GGA-PBEsol run on Sn4SSe2Te (C2/m) (remark: without LO-TO splitting) finished: highest zone-center phonon = 169 cm-1